DFT results

## Zn₆Rh (Fm3̄m)
DFT (r2SCAN) results
atomic volume: 15 Å³ per atom

## C₁₄H₁₁NO₃ (P2₁)
r²SCAN+rVV10 results
enthalpy of formation: 0.0 eV/atom